Relaxed structures from a DFT study of Co on Ti's site in TiO2 (P42/mnm)

They can include metastable forms and reference structures, such as a clean host or a free molecule. Learned potentials proposed many of the starting structures, and made any amorphous part.

A periodic cell (CoO96Ti47, charge -2, net moment 3 μB), relaxed in HSE06:
144
Lattice="0 9.1924 8.8595 9.1924 0 -8.8595 0 9.1924 -8.8595" pbc="T T T"
O 7.781 7.782 -14.758
O 8.303 5.494 -13.291
Ti 6.935 6.91 -13.301
O 5.493 8.305 -13.292
O 8.301 10.086 -13.265
Ti 9.19 9.205 -11.872
Ti 9.154 4.544 -11.81
O 7.785 7.783 -11.808
Ti 4.545 9.133 -11.812
O 6.004 10.603 -11.806
O 7.787 12.386 -11.805
Ti 6.958 11.442 -10.353
O 8.3 5.489 -10.331
Ti 6.865 6.873 -10.339
O 5.487 8.298 -10.331
O 3.704 10.081 -10.338
O 8.294 10.087 -10.329
O 5.489 12.899 -10.336
O 8.305 14.682 -10.34
O 7.785 3.179 -8.859
O 6.007 6.006 -8.859
O 3.175 7.792 -8.859
O 7.788 7.785 -8.859
Ti 4.629 9.24 -8.858
O 5.994 10.595 -8.859
O 7.792 12.391 -8.859
Ti 4.634 13.728 -8.859
Ti 9.165 13.786 -8.858
Ti 6.946 2.281 -7.395
O 5.479 3.708 -7.378
O 3.705 5.481 -7.376
O 8.3 5.489 -7.387
Ti 6.863 6.871 -7.383
Ti 2.248 6.951 -7.4
O 5.486 8.297 -7.387
O 3.704 10.081 -7.38
O 8.294 10.087 -7.388
Ti 6.958 11.444 -7.364
Ti 2.276 11.475 -7.404
O 5.489 12.9 -7.381
O 8.305 14.682 -7.378
Ti 6.898 16.109 -7.412
O 8.248 0.944 -7.268
O 0.937 8.252 -7.264
Ti 0.007 9.231 -5.961
O 5.972 1.417 -5.885
O 3.188 3.189 -5.904
O 7.775 3.221 -5.892
Ti 9.155 4.545 -5.907
Ti 4.571 4.633 -5.948
O 1.412 5.973 -5.884
O 6 6.003 -5.909
O 3.218 7.778 -5.89
O 7.785 7.783 -5.91
Ti 4.545 9.132 -5.906
O 1.412 10.605 -5.904
O 6.003 10.604 -5.912
O 3.196 12.388 -5.892
O 7.787 12.386 -5.913
Ti 4.624 13.835 -5.915
O 5.996 15.189 -5.892
Ti 9.187 9.207 -5.846
O 8.301 10.086 -4.453
Ti 2.357 11.53 -4.454
Ti 6.813 11.514 -4.456
Ti 2.357 2.339 -4.404
Ti 6.816 2.32 -4.401
O 5.492 3.701 -4.423
O 3.701 5.492 -4.427
O 8.303 5.494 -4.427
Ti 2.261 6.861 -4.405
Ti 6.936 6.912 -4.421
O 0.9 8.292 -4.404
O 5.493 8.305 -4.426
O 3.699 10.081 -4.433
O 0.887 12.891 -4.433
O 5.492 12.893 -4.435
O 3.701 14.684 -4.431
O 3.196 3.196 -2.967
O 5.996 5.996 -2.965
O 7.781 7.782 -2.96
Ti 4.63 9.21 -2.959
O 5.971 10.609 -2.973
O 3.187 12.382 -2.955
O 7.775 12.413 -2.967
Ti 0.019 13.797 -2.954
O 1.412 15.166 -2.975
O 3.218 16.97 -2.968
Ti 4.629 4.642 -2.945
O 1.412 6 -2.947
O 3.195 7.785 -2.945
O 1.406 10.596 -2.939
Ti 4.572 13.826 -2.912
O 6 15.195 -2.95
O 8.247 10.135 -1.59
O 0.937 17.444 -1.595
Ti 2.278 2.285 -1.454
O 0.888 3.703 -1.481
O 3.705 5.494 -1.481
Ti 2.343 6.902 -1.495
O 0.901 8.29 -1.461
O 5.493 8.308 -1.482
O 3.702 10.084 -1.471
Ti 2.255 11.461 -1.49
Ti 6.946 11.471 -1.463
O 0.891 12.895 -1.473
O 5.479 12.9 -1.481
O 3.705 14.674 -1.483
Ti 2.248 16.143 -1.458
Ti 6.9 6.918 -1.45
O 1.447 1.449 0
O 3.203 3.203 0
Ti 0.049 4.67 0.001
O 1.409 5.988 0
O 5.992 5.993 0.001
O 7.744 7.746 0
O 3.207 7.787 0.001
Ti 0.015 9.094 0
Ti 4.585 9.223 0.001
Co 9.191 9.191 0
O 1.405 10.599 0.001
O 6.004 10.594 0.001
O 3.189 12.382 0
Ti 4.558 13.708 -0.001
O 1.396 15.203 0.001
O 0.888 3.703 1.482
O 3.705 5.494 1.482
Ti 2.341 6.906 1.497
O 0.901 8.29 1.461
O 5.493 8.308 1.483
O 3.702 10.084 1.472
Ti 2.254 11.459 1.491
O 0.891 12.895 1.474
O 1.411 6.001 2.948
O 3.195 7.785 2.946
O 1.406 10.596 2.94
Ti 4.632 9.212 2.961
Ti 0.019 13.796 2.956
Ti 2.26 6.863 4.406
O 0.9 8.292 4.405
O 3.7 10.081 4.434
O 0.887 12.891 4.434
O 1.412 10.605 5.905
Ti 0.009 9.232 5.961

A periodic cell (CoO96Ti47, charge -1, net moment 4 μB), relaxed in HSE06:
144
Lattice="0 9.1924 8.8595 9.1924 0 -8.8595 0 9.1924 -8.8595" pbc="T T T"
O 7.786 7.788 -14.762
Ti 9.14 9.151 -14.776
O 5.49 8.303 -13.289
O 8.301 10.084 -13.275
O 7.787 7.785 -11.806
Ti 4.612 9.154 -11.817
Ti 9.183 9.234 -11.84
O 5.997 10.599 -11.805
O 7.784 12.387 -11.809
O 8.297 5.489 -10.332
Ti 6.942 6.945 -10.335
O 5.487 8.299 -10.338
O 3.698 10.081 -10.335
O 8.297 10.089 -10.336
Ti 6.89 11.426 -10.35
O 5.488 12.899 -10.331
O 8.305 14.687 -10.333
O 7.787 3.19 -8.859
Ti 4.634 4.602 -8.851
Ti 9.139 4.606 -8.86
O 6.001 6.005 -8.855
O 3.184 7.793 -8.86
O 7.785 7.788 -8.861
Ti 4.559 9.218 -8.865
O 5.996 10.593 -8.862
O 7.79 12.388 -8.856
Ti 4.661 13.761 -8.859
Ti 9.13 13.777 -8.861
O 6.008 15.201 -8.855
Ti 6.95 2.259 -7.39
O 5.48 3.711 -7.379
O 3.706 5.485 -7.378
O 8.298 5.487 -7.385
Ti 6.847 6.896 -7.376
Ti 2.26 6.953 -7.401
O 5.487 8.298 -7.382
O 3.697 10.078 -7.383
O 8.296 10.087 -7.387
Ti 6.956 11.444 -7.376
Ti 2.224 11.456 -7.397
O 5.483 12.896 -7.387
O 8.303 14.685 -7.382
Ti 6.856 16.083 -7.378
O 8.277 0.919 -7.325
O 0.917 8.28 -7.324
O 5.988 1.41 -5.899
O 3.189 3.192 -5.903
O 7.78 3.205 -5.895
Ti 4.541 4.582 -5.946
O 1.407 5.99 -5.898
O 6.002 6.005 -5.904
O 3.202 7.784 -5.893
O 7.786 7.785 -5.911
Ti 9.164 9.14 -5.87
Ti 4.624 9.212 -5.907
O 1.406 10.6 -5.9
O 5.997 10.594 -5.913
O 3.189 12.382 -5.906
O 7.782 12.378 -5.911
Ti 4.542 13.716 -5.901
O 6.007 15.2 -5.91
O 3.703 0.895 -4.43
Ti 6.885 2.397 -4.418
O 0.891 3.705 -4.427
O 5.49 3.705 -4.423
O 3.701 5.493 -4.422
O 8.3 5.492 -4.429
Ti 6.897 6.841 -4.417
Ti 2.333 6.949 -4.423
O 0.895 8.298 -4.418
O 5.49 8.304 -4.427
O 3.701 10.085 -4.432
O 8.3 10.083 -4.442
Ti 2.298 11.44 -4.425
Ti 6.892 11.563 -4.445
O 0.89 12.895 -4.43
O 5.491 12.893 -4.441
O 3.702 14.682 -4.435
O 8.299 14.683 -4.433
Ti 6.882 16.027 -4.43
Ti 0 4.547 -2.959
O 6.002 6.002 -2.956
O 3.192 7.787 -2.951
O 7.785 7.785 -2.956
Ti 4.637 9.182 -2.954
O 1.407 10.598 -2.954
O 5.985 10.602 -2.959
O 3.19 12.382 -2.953
O 7.782 12.397 -2.968
Ti 0.053 13.788 -2.952
O 1.407 15.18 -2.961
O 6.002 15.195 -2.959
O 3.202 16.978 -2.969
O 3.189 3.189 -2.948
Ti 4.594 4.645 -2.948
O 1.404 6 -2.945
Ti 9.189 9.252 -2.931
Ti 4.575 13.838 -2.909
Ti 2.326 2.34 -1.468
O 0.885 3.698 -1.481
O 3.703 5.49 -1.478
Ti 2.255 6.841 -1.492
Ti 6.958 6.959 -1.463
O 0.897 8.295 -1.465
O 5.493 8.306 -1.478
O 3.702 10.085 -1.471
O 8.272 10.112 -1.535
Ti 6.869 11.428 -1.467
Ti 2.346 11.534 -1.469
O 0.893 12.898 -1.475
O 5.486 12.902 -1.479
O 3.71 14.68 -1.483
Ti 2.208 16.117 -1.469
O 0.912 17.472 -1.536
Co 0.006 0.007 0
O 1.39 1.395 0.004
O 3.18 3.182 -0.002
O 1.405 5.992 -0.002
O 3.199 7.786 0.005
O 7.799 7.803 -0.003
Ti 0.065 9.16 0.006
Ti 4.524 9.169 0
O 1.405 10.598 0.004
O 6.007 10.6 0
O 3.187 12.382 -0.003
O 1.402 15.205 0
O 0.883 3.696 1.48
O 3.699 5.488 1.476
Ti 2.34 6.855 1.481
O 0.894 8.296 1.469
O 5.493 8.305 1.479
O 3.703 10.084 1.476
Ti 2.248 11.482 1.483
O 0.893 12.896 1.477
O 1.404 5.993 2.947
O 3.19 7.779 2.949
Ti 4.654 9.247 2.948
Ti 0.029 4.615 2.951
O 1.409 10.601 2.951
Ti 0.063 13.845 2.952
Ti 2.339 6.933 4.416
O 0.897 8.295 4.413
Ti 2.315 11.453 4.435
O 1.405 10.599 5.897

A periodic cell (CoO96Ti47, net moment 1 μB), relaxed in HSE06:
144
Lattice="0 9.1924 8.8595 9.1924 0 -8.8595 0 9.1924 -8.8595" pbc="T T T"
Ti 9.091 9.217 -14.8
O 7.794 7.791 -14.75
O 8.301 5.487 -13.282
O 8.301 10.079 -13.297
Ti 6.944 6.903 -13.25
O 7.786 7.783 -11.812
Ti 4.53 9.143 -11.817
O 6.006 10.598 -11.81
O 7.789 12.384 -11.808
Ti 9.139 13.753 -11.82
O 8.306 5.485 -10.335
Ti 6.862 6.929 -10.315
O 5.489 8.295 -10.336
O 3.693 10.076 -10.331
O 8.298 10.084 -10.334
Ti 6.908 11.431 -10.341
O 5.483 12.896 -10.329
O 8.311 14.689 -10.335
O 7.785 3.186 -8.858
O 6.004 6.001 -8.858
O 3.192 7.781 -8.859
O 7.789 7.788 -8.862
Ti 4.582 9.233 -8.857
Ti 9.158 9.159 -8.854
O 1.332 10.523 -8.85
O 5.998 10.595 -8.862
O 3.162 12.353 -8.859
O 7.79 12.386 -8.859
Ti 9.148 13.795 -8.856
Co 9.18 18.371 -8.859
O 8.313 0.866 -7.428
Ti 6.841 2.317 -7.402
O 5.491 3.695 -7.386
O 3.709 5.484 -7.381
O 8.3 5.484 -7.384
Ti 6.873 6.847 -7.363
Ti 2.247 6.984 -7.419
O 0.869 8.316 -7.426
O 5.49 8.3 -7.38
O 3.692 10.077 -7.389
O 8.304 10.082 -7.382
Ti 2.201 11.387 -7.378
Ti 6.88 11.542 -7.369
O 5.486 12.892 -7.395
O 8.308 14.686 -7.386
Ti 6.857 16.043 -7.354
O 6.012 1.398 -5.91
O 3.196 3.192 -5.905
O 7.796 3.179 -5.913
Ti 9.174 4.513 -5.909
Ti 4.537 4.658 -5.9
O 1.397 6.013 -5.908
O 6.005 6 -5.908
O 3.177 7.798 -5.913
O 7.791 7.783 -5.905
Ti 4.667 9.198 -5.91
Ti 9.174 9.251 -5.882
O 1.4 10.589 -5.9
O 6 10.597 -5.91
O 3.186 12.372 -5.91
O 7.784 12.383 -5.91
Ti 4.544 13.818 -5.91
O 6.008 15.195 -5.919
Ti 2.312 6.959 -4.45
O 3.708 0.893 -4.429
Ti 2.365 2.335 -4.441
Ti 6.816 2.289 -4.431
O 0.903 3.709 -4.435
O 5.491 3.7 -4.42
O 3.711 5.496 -4.429
O 8.298 5.483 -4.429
Ti 6.956 6.925 -4.427
O 0.901 8.301 -4.429
O 5.494 8.298 -4.435
O 3.713 10.092 -4.424
O 8.306 10.093 -4.435
Ti 2.372 11.514 -4.441
Ti 6.956 11.508 -4.42
O 0.895 12.897 -4.428
O 5.498 12.898 -4.428
O 3.703 14.677 -4.438
Ti 2.257 16.035 -4.435
O 5.483 17.484 -4.428
Ti 0.035 4.653 -2.954
O 3.194 7.782 -2.951
O 7.804 7.8 -2.97
Ti 0.068 9.214 -2.978
Ti 4.647 9.255 -2.95
O 6.019 10.585 -2.951
O 3.196 12.381 -2.953
Ti 4.687 13.751 -2.951
O 6.004 15.191 -2.95
O 3.173 3.173 -2.941
Ti 4.698 4.659 -2.928
O 1.408 5.997 -2.949
O 6.015 6.01 -2.942
O 1.406 10.596 -2.948
O 7.802 12.365 -2.947
O 1.404 15.202 -2.949
O 3.184 16.985 -2.945
Ti 2.244 2.292 -1.537
O 0.891 3.692 -1.471
O 3.709 5.486 -1.469
Ti 2.332 6.917 -1.497
O 0.899 8.299 -1.478
O 5.505 8.31 -1.475
O 3.711 10.083 -1.477
Ti 2.265 11.526 -1.482
O 0.896 12.892 -1.477
O 5.495 12.896 -1.478
O 3.702 14.678 -1.474
Ti 2.333 16.003 -1.463
Ti 6.913 6.953 -1.422
O 8.325 10.064 -1.434
Ti 6.99 11.457 -1.449
O 0.874 17.508 -1.428
Ti 4.486 4.484 -0.003
Ti 0.013 4.642 -0.005
O 1.405 5.995 0.002
O 6.059 6.057 -0.004
O 3.196 7.787 -0.001
O 7.866 7.866 -0.011
Ti 4.573 9.208 -0.007
O 1.408 10.599 0
O 6.002 10.599 -0.002
O 3.193 12.382 -0.002
Ti 4.578 13.755 0.013
O 1.412 15.19 0.002
O 0.887 3.686 1.476
O 3.703 5.477 1.472
Ti 2.252 6.923 1.476
O 0.895 8.294 1.47
O 5.495 8.302 1.48
O 3.704 10.084 1.474
Ti 2.274 11.444 1.461
O 0.896 12.896 1.48
O 3.193 7.786 2.949
O 1.409 10.593 2.947
Ti 0.082 13.806 2.948
O 1.408 6.003 2.952
Ti 4.59 9.125 2.952
O 0.896 8.297 4.439
O 1.4 10.587 5.9
Ti 0.071 9.13 5.96

A periodic cell (CoO96Ti47, charge +1, net moment 2 μB), relaxed in HSE06:
144
Lattice="0 9.1924 8.8595 9.1924 0 -8.8595 0 9.1924 -8.8595" pbc="T T T"
Co 9.186 9.193 -17.708
O 7.804 7.784 -14.764
Ti 9.041 9.26 -14.694
O 8.301 5.494 -13.285
O 5.49 8.301 -13.285
O 8.275 10.1 -13.274
Ti 6.966 6.866 -13.232
O 7.792 7.79 -11.808
Ti 4.569 9.12 -11.821
O 5.995 10.612 -11.808
O 7.776 12.398 -11.803
Ti 9.191 9.22 -11.706
Ti 6.884 11.538 -10.366
O 8.306 5.494 -10.336
Ti 6.863 6.924 -10.312
O 5.493 8.3 -10.338
O 3.689 10.079 -10.331
O 8.298 10.09 -10.333
O 5.477 12.898 -10.325
O 8.298 14.708 -10.32
O 7.784 3.19 -8.862
O 6.006 5.998 -8.86
O 3.193 7.78 -8.856
O 7.784 7.788 -8.857
Ti 4.572 9.273 -8.865
O 5.997 10.598 -8.852
O 7.789 12.391 -8.856
Ti 9.134 13.82 -8.858
Ti 4.524 13.654 -8.849
O 7.916 17.119 -8.843
O 0.844 8.33 -7.511
O 8.309 0.885 -7.403
Ti 6.9 2.234 -7.419
O 5.498 3.692 -7.384
O 3.723 5.47 -7.382
O 8.301 5.489 -7.384
Ti 2.43 6.763 -7.407
Ti 6.892 6.925 -7.4
O 5.492 8.295 -7.377
O 3.696 10.082 -7.388
O 8.303 10.089 -7.376
Ti 2.195 11.443 -7.353
Ti 6.913 11.462 -7.389
O 5.478 12.892 -7.384
O 8.296 14.706 -7.402
Ti 6.792 16.006 -7.293
O 6.009 1.398 -5.905
O 3.197 3.182 -5.908
O 7.789 3.187 -5.903
Ti 9.129 4.512 -5.92
Ti 4.658 4.613 -5.876
O 1.391 6.029 -5.93
O 6.007 5.992 -5.911
O 3.165 7.804 -5.934
O 7.79 7.786 -5.909
Ti 4.633 9.186 -5.919
O 1.392 10.555 -5.923
O 6.003 10.596 -5.911
O 3.172 12.369 -5.908
O 7.788 12.391 -5.912
Ti 4.532 13.713 -5.897
O 5.995 15.192 -5.893
Ti 6.96 6.906 -4.474
Ti 2.222 7.012 -4.469
Ti 2.351 2.261 -4.424
Ti 6.798 2.293 -4.425
O 0.901 3.716 -4.441
O 5.478 3.699 -4.424
O 3.709 5.479 -4.44
O 8.298 5.491 -4.431
O 0.879 8.314 -4.44
O 5.488 8.294 -4.44
O 3.706 10.086 -4.428
O 8.309 10.081 -4.421
Ti 2.35 11.447 -4.381
Ti 6.87 11.568 -4.437
O 0.884 12.888 -4.424
O 5.488 12.89 -4.444
O 3.693 14.673 -4.43
Ti 0.076 4.644 -2.952
Ti 4.465 4.603 -2.958
O 1.403 6.009 -2.961
O 5.993 5.993 -2.959
O 3.188 7.789 -2.958
O 7.78 7.785 -2.965
Ti 4.681 9.231 -2.954
O 6.014 10.587 -2.957
O 3.187 12.373 -2.964
O 7.793 12.375 -2.955
Ti 0.031 13.764 -2.98
O 1.396 15.201 -2.95
O 6.005 15.196 -2.953
O 3.178 3.187 -2.948
Ti 9.115 9.179 -2.89
O 1.403 10.593 -2.95
Ti 4.538 13.869 -2.928
O 3.189 16.984 -2.946
Ti 6.796 6.79 -1.553
Ti 2.198 2.236 -1.474
O 0.89 3.699 -1.478
O 3.696 5.491 -1.473
Ti 2.362 6.946 -1.499
O 0.896 8.305 -1.47
O 5.517 8.302 -1.468
O 3.715 10.083 -1.478
Ti 6.979 11.518 -1.477
O 0.896 12.897 -1.481
O 5.498 12.891 -1.484
O 3.715 14.667 -1.477
O 8.316 10.082 -1.44
Ti 2.262 11.519 -1.447
Ti 2.235 16.162 -1.444
O 0.883 17.507 -1.449
O 1.355 1.367 0.002
O 3.169 3.169 -0.002
Ti 0.002 4.672 -0.011
O 1.405 6 0.003
O 6.045 6.052 0.003
O 3.198 7.788 -0.006
Ti 4.572 9.226 -0.02
O 1.407 10.6 -0.002
O 6.006 10.595 -0.002
O 3.197 12.38 0
Ti 4.68 13.712 -0.03
O 1.412 15.194 0.002
Ti 0.043 9.194 0.08
O 0.884 3.688 1.481
O 3.699 5.478 1.476
Ti 2.304 6.841 1.478
O 0.897 8.301 1.478
O 5.509 8.296 1.475
O 3.709 10.085 1.476
Ti 2.341 11.515 1.498
O 0.9 12.905 1.482
Ti 4.588 9.12 2.945
Ti 0.053 13.76 2.948
O 1.413 6.006 2.953
O 3.2 7.785 2.953
Ti 0.037 9.239 3.027
O 1.409 10.597 2.954
Ti 2.232 6.876 4.419
O 0.892 8.296 4.44
O 3.701 10.085 4.429
O 1.398 10.595 5.902

A periodic cell (CoO96Ti47, charge +2, net moment 3 μB), relaxed in HSE06:
144
Lattice="0 9.1924 8.8595 9.1924 0 -8.8595 0 9.1924 -8.8595" pbc="T T T"
Ti 9.135 9.138 -14.825
O 7.783 7.779 -14.749
O 8.29 5.484 -13.275
O 8.298 10.082 -13.303
Ti 6.969 6.89 -13.241
Ti 9.127 4.557 -11.807
O 7.784 7.788 -11.81
Ti 4.518 9.166 -11.831
O 6.003 10.606 -11.812
O 7.784 12.397 -11.804
Ti 9.152 13.77 -11.842
O 8.3 10.09 -10.35
Ti 6.887 11.491 -10.373
O 8.304 5.483 -10.338
Ti 6.832 6.946 -10.331
O 5.488 8.299 -10.336
O 3.695 10.09 -10.33
O 5.473 12.893 -10.339
O 8.293 14.71 -10.319
O 7.781 3.192 -8.863
O 5.999 6.002 -8.858
O 3.19 7.783 -8.864
O 7.787 7.788 -8.864
Ti 4.622 9.28 -8.859
O 1.357 10.552 -8.855
O 5.999 10.604 -8.862
O 3.169 12.363 -8.85
O 7.786 12.395 -8.858
Ti 9.178 13.836 -8.857
Ti 4.595 4.597 -8.76
O 8.319 0.886 -7.413
Ti 6.989 2.281 -7.426
O 5.485 3.711 -7.377
O 3.71 5.486 -7.375
O 8.301 5.497 -7.384
Ti 6.947 6.875 -7.425
Ti 2.279 6.993 -7.426
O 0.886 8.319 -7.414
O 5.493 8.305 -7.382
O 3.695 10.079 -7.383
O 8.299 10.093 -7.405
Ti 2.218 11.401 -7.382
Ti 6.934 11.552 -7.394
O 5.48 12.896 -7.389
O 8.3 14.708 -7.395
Ti 6.788 15.975 -7.299
Ti 4.522 13.716 -5.952
O 6.008 1.395 -5.904
O 3.184 3.179 -5.888
O 7.791 3.185 -5.91
Ti 4.637 4.639 -5.89
O 1.394 6.009 -5.904
O 6.009 6.004 -5.894
O 3.187 7.79 -5.909
O 7.796 7.792 -5.915
Ti 4.627 9.126 -5.931
O 1.402 10.589 -5.897
O 6.001 10.602 -5.899
O 3.185 12.374 -5.907
O 7.78 12.388 -5.908
O 5.991 15.179 -5.895
Ti 6.845 2.26 -4.456
Ti 2.259 6.849 -4.458
Ti 6.94 6.913 -4.489
O 8.294 10.084 -4.457
Ti 6.834 11.443 -4.451
O 5.479 3.697 -4.426
O 3.697 5.479 -4.428
O 8.297 5.502 -4.427
O 0.889 8.299 -4.442
O 5.502 8.298 -4.433
O 3.706 10.088 -4.417
Ti 2.343 11.437 -4.432
O 0.887 12.906 -4.422
O 5.482 12.89 -4.426
O 3.696 14.675 -4.428
O 5.476 17.489 -4.423
Ti 9.165 9.166 -3.15
O 3.165 3.169 -2.952
Ti 4.528 4.53 -2.96
O 1.413 6.004 -2.954
O 5.996 6 -2.967
Ti 0.032 9.226 -3.031
Ti 4.562 9.164 -2.951
O 1.405 10.601 -2.953
O 3.192 12.388 -2.953
Ti 4.62 13.815 -3.02
O 3.203 7.785 -2.947
O 7.808 7.811 -2.923
O 6.031 10.583 -2.938
O 7.803 12.358 -2.928
O 1.389 15.224 -2.937
O 5.993 15.19 -2.945
O 3.164 16.998 -2.927
Ti 6.793 6.804 -1.565
Ti 2.218 2.256 -1.505
O 0.894 3.697 -1.47
O 3.698 5.475 -1.479
Ti 2.296 6.884 -1.515
O 0.896 8.302 -1.491
O 5.512 8.298 -1.462
O 3.72 10.085 -1.479
Ti 2.281 11.576 -1.503
Ti 6.765 11.615 -1.473
O 0.899 12.908 -1.48
O 5.476 12.905 -1.48
O 3.711 14.67 -1.479
Ti 2.421 15.961 -1.474
O 8.327 10.051 -1.36
O 0.856 17.522 -1.361
Ti 0.016 9.207 -0.107
Co 0.002 0.004 -0.002
Ti 4.494 4.495 -0.026
Ti 0.039 4.668 -0.025
O 1.409 6.002 -0.002
O 6.042 6.047 0.001
O 3.202 7.787 0.003
O 7.92 7.923 -0.008
Ti 4.598 9.221 -0.027
O 1.407 10.6 -0.004
O 6.008 10.601 -0.001
O 3.193 12.388 -0.001
O 1.407 15.202 -0.003
Ti 2.326 11.437 1.429
O 0.888 3.691 1.481
O 3.703 5.48 1.472
Ti 2.358 6.935 1.464
O 0.9 8.301 1.454
O 5.517 8.299 1.476
O 3.706 10.089 1.474
O 0.89 12.905 1.479
Ti 0.019 9.214 2.806
Ti 0.022 4.535 2.943
O 1.402 10.591 2.944
Ti 0.053 13.749 2.938
O 1.41 6.001 2.96
O 3.195 7.781 2.95
Ti 4.647 9.153 2.956
Ti 2.248 6.835 4.406
O 0.891 8.294 4.404
O 3.688 10.08 4.433
Ti 2.33 11.509 4.35
O 0.888 12.88 4.426
O 1.342 10.538 5.981

A periodic cell (CoO96Ti47, charge +1, net moment 2 μB), relaxed in HSE06:
144
Lattice="0 9.1924 8.8595 9.1924 0 -8.8595 0 9.1924 -8.8595" pbc="T T T"
O 7.785 7.78 -14.758
Ti 9.178 9.115 -14.833
O 8.293 5.488 -13.283
O 8.295 10.084 -13.304
Ti 6.874 11.424 -13.283
Ti 6.908 6.958 -13.25
Ti 9.186 4.634 -11.803
O 7.785 7.79 -11.814
Ti 4.513 9.13 -11.803
O 6.005 10.605 -11.817
O 7.784 12.392 -11.817
Ti 9.119 13.781 -11.809
O 8.295 5.492 -10.346
Ti 6.924 6.893 -10.323
O 5.489 8.301 -10.339
O 3.687 10.077 -10.344
O 8.301 10.09 -10.342
Ti 6.841 11.498 -10.342
O 5.477 12.892 -10.34
O 8.296 14.701 -10.339
O 7.779 3.193 -8.867
O 5.998 6.006 -8.864
O 3.19 7.784 -8.861
O 7.787 7.784 -8.866
Ti 4.672 9.195 -8.852
O 1.366 10.547 -8.866
O 5.999 10.598 -8.866
O 7.787 12.391 -8.858
Ti 4.52 4.681 -8.834
O 8.314 0.883 -7.414
Ti 6.967 2.233 -7.418
O 5.474 3.715 -7.387
O 3.698 5.498 -7.379
O 8.299 5.493 -7.385
Ti 6.925 6.863 -7.412
Ti 2.325 6.98 -7.386
O 0.889 8.316 -7.423
O 5.493 8.306 -7.387
O 3.698 10.083 -7.386
O 8.304 10.088 -7.393
Ti 2.235 11.39 -7.39
Ti 6.945 11.554 -7.365
O 5.491 12.889 -7.391
O 8.301 14.71 -7.395
Ti 6.79 15.988 -7.311
O 6.008 1.396 -5.914
O 3.18 3.187 -5.9
O 7.791 3.189 -5.917
Ti 4.676 4.538 -5.936
Ti 9.119 4.567 -5.902
O 1.394 6.014 -5.906
O 6.003 6.005 -5.91
O 3.182 7.793 -5.908
O 7.79 7.792 -5.915
Ti 4.644 9.268 -5.911
O 1.402 10.591 -5.906
O 6.008 10.595 -5.903
O 3.187 12.37 -5.916
O 7.788 12.38 -5.905
Ti 4.602 13.658 -5.906
O 5.992 15.186 -5.905
Ti 6.865 6.966 -4.492
O 5.48 3.693 -4.433
O 3.697 5.488 -4.419
O 8.3 5.49 -4.438
Ti 2.374 6.871 -4.426
O 0.888 8.309 -4.443
O 5.494 8.301 -4.438
O 3.715 10.093 -4.423
O 8.314 10.071 -4.424
Ti 7.011 11.415 -4.394
Ti 2.262 11.542 -4.44
O 0.892 12.894 -4.434
O 5.478 12.902 -4.424
O 3.698 14.67 -4.44
Ti 2.292 15.99 -4.438
O 5.49 17.49 -4.433
O 3.176 3.172 -2.956
Ti 4.519 4.532 -2.967
O 1.403 6.003 -2.953
O 5.999 5.995 -2.971
O 3.198 7.788 -2.951
O 7.784 7.804 -2.959
Ti 0.046 9.23 -3.03
Ti 4.566 9.246 -2.951
O 1.404 10.602 -2.958
O 3.182 12.389 -2.956
Ti 4.613 13.851 -2.988
O 1.398 15.202 -2.959
O 5.992 15.2 -2.953
O 3.186 16.982 -2.96
O 6.028 10.583 -2.934
O 7.803 12.358 -2.93
Ti 6.813 6.792 -1.571
Ti 2.25 2.195 -1.511
O 0.889 3.697 -1.476
O 3.698 5.478 -1.48
Ti 2.269 6.913 -1.473
O 0.896 8.303 -1.488
O 5.513 8.297 -1.462
O 3.713 10.092 -1.486
Ti 2.321 11.535 -1.501
Ti 6.763 11.622 -1.456
O 0.892 12.901 -1.48
O 5.469 12.915 -1.481
O 3.691 14.69 -1.479
O 0.884 17.501 -1.461
O 8.33 10.037 -1.353
Ti 2.234 16.094 -1.445
Ti 0.001 9.236 -0.085
O 3.169 3.168 -0.002
Ti 4.461 4.524 -0.015
Ti 0.078 4.571 0.001
O 1.405 5.997 -0.012
O 6.051 6.045 -0.007
O 3.198 7.789 -0.008
O 7.925 7.916 -0.02
Ti 4.626 9.133 -0.005
O 1.407 10.6 -0.003
O 6.001 10.604 -0.006
O 3.186 12.39 -0.004
Ti 0.034 13.766 0.017
O 1.402 15.198 -0.003
Ti 2.329 11.453 1.443
O 0.886 3.689 1.467
O 3.705 5.477 1.461
Ti 2.343 6.881 1.503
O 0.897 8.298 1.47
O 5.514 8.298 1.457
O 3.704 10.088 1.477
O 0.89 12.908 1.473
Ti 0.027 9.19 2.842
O 1.419 5.995 2.945
O 3.205 7.777 2.939
O 1.4 10.595 2.946
Ti 0.04 13.871 2.95
Ti 4.571 9.219 2.978
O 0.906 8.275 4.41
O 3.695 10.076 4.42
Ti 2.254 11.541 4.377
O 0.893 12.898 4.423
Ti 0.067 9.041 5.83
O 1.362 10.584 5.919
Co 0 9.186 8.844
